Calculated properties

Formula; Space group; Functional; Result
Hf3PtAl3Si2; P-62m, no. 189; DFT-r2SCAN; "minimum Pt–Al interatomic distance 2.55 Å; minimum Al–Si interatomic distance 2.56 Å; minimum Hf–Pt interatomic distance 2.76 Å"
K2CaYbSb2; P-4m2, no. 115; r2SCAN+rVV10; "minimum Ca–Sb interatomic distance 3.13 Å; minimum Yb–Sb interatomic distance 3.13 Å; minimum K–Sb interatomic distance 3.53 Å"
Cu(HSO4)2; P21/c, no. 14; r2SCAN+U; "minimum H–O interatomic distance 1.00 Å; minimum S–O interatomic distance 1.45 Å; minimum Cu–O interatomic distance 1.96 Å"
BaLaTi2O6; P4/mmm; r2SCAN+U; "minimum Ti–O interatomic distance 1.96 Å; minimum La–O interatomic distance 2.71 Å; minimum Ba–O interatomic distance 2.81 Å"
Tl2PbNi2O6; C2/m, no. 12; r2SCAN+U; "minimum Ni–O interatomic distance 2.07 Å; minimum Pb–O interatomic distance 2.19 Å; minimum Tl–O interatomic distance 2.44 Å"
Ca2Pt3GaSi4; P-4m2, no. 115; DFT-r2SCAN; "minimum Pt–Si interatomic distance 2.39 Å; minimum Ga–Si interatomic distance 2.53 Å; minimum Ca–Si interatomic distance 3.14 Å"
TiTaInC; P-3m1; DFT-r2SCAN; "minimum Ti–C interatomic distance 2.12 Å; minimum Ta–C interatomic distance 2.18 Å; minimum Ti–In interatomic distance 3.00 Å"
NaAm5Se8; I-4, no. 82; r2SCAN+rVV10; "minimum Am–Se interatomic distance 2.92 Å; minimum Na–Se interatomic distance 2.97 Å"
Cu3Ga3Te4Se2; C2; r2SCAN+rVV10; "minimum Cu–Se interatomic distance 2.40 Å; minimum Ga–Se interatomic distance 2.46 Å; minimum Cu–Te interatomic distance 2.54 Å"
FePt5Sb; P4/mmm, no. 123; DFT-r2SCAN; "minimum Pt–Sb interatomic distance 2.71 Å; minimum Fe–Pt interatomic distance 2.74 Å; shortest Pt–Pt distance 2.74 Å"
W3MoTe6Se2; P3m1, no. 156; r2SCAN+rVV10; "minimum W–Se interatomic distance 2.57 Å; minimum Mo–Te interatomic distance 2.71 Å; minimum W–Te interatomic distance 2.71 Å"
PbPa2F11; Ibam, no. 72; DFT-r2SCAN; "minimum Pa–F interatomic distance 2.14 Å; minimum Pb–F interatomic distance 2.54 Å"
Mn; R3c, no. 161; DFT-r2SCAN; shortest Mn–Mn distance 2.44 Å
K2C4O2S2·2H2O; P21/c, no. 14; r2SCAN+rVV10; "minimum H–O interatomic distance 0.97 Å; minimum C–O interatomic distance 1.24 Å; shortest C–C distance 1.46 Å; minimum C–S interatomic distance 1.67 Å; minimum K–O interatomic distance 2.66 Å"
La7Pd5In6Ge3; P-6; DFT-r2SCAN; "minimum Pd–Ge interatomic distance 2.55 Å; minimum Pd–In interatomic distance 2.79 Å; minimum La–Pd interatomic distance 3.07 Å; minimum La–Ge interatomic distance 3.16 Å"
EuYTl2; P4/mmm, no. 123; DFT-r2SCAN; "minimum Y–Tl interatomic distance 3.28 Å; minimum Eu–Tl interatomic distance 3.43 Å"
CsTiVF6; Imma, no. 74; r2SCAN+U; "minimum Ti–F interatomic distance 1.96 Å; minimum V–F interatomic distance 2.05 Å; minimum Cs–F interatomic distance 3.06 Å"
FrReO4; I41/a, no. 88; DFT-r2SCAN; "minimum Re–O interatomic distance 1.73 Å; minimum Fr–O interatomic distance 3.18 Å"
Li2UMoO6; P1; r2SCAN+U; "minimum Li–O interatomic distance 1.97 Å; minimum Mo–O interatomic distance 1.99 Å; minimum U–O interatomic distance 2.03 Å"
Yb6Cu23; Fm-3m, no. 225; DFT-r2SCAN; "shortest Cu–Cu distance 2.46 Å; minimum Yb–Cu interatomic distance 2.87 Å"
BiI3; P-31m, no. 162; r2SCAN+rVV10; minimum Bi–I interatomic distance 3.09 Å
SrCu(SeO4)2; P-1, no. 2; r2SCAN+U; "minimum Se–O interatomic distance 1.63 Å; minimum Cu–O interatomic distance 1.99 Å; minimum Sr–O interatomic distance 2.79 Å"
Ti4GaSi7; I-4m2, no. 119; DFT-r2SCAN; "shortest Si–Si distance 2.39 Å; minimum Ga–Si interatomic distance 2.52 Å; minimum Ti–Si interatomic distance 2.57 Å"
Sr2Rh3O8; C2/m; DFT-r2SCAN; "minimum Rh–O interatomic distance 1.96 Å; minimum Sr–O interatomic distance 2.42 Å"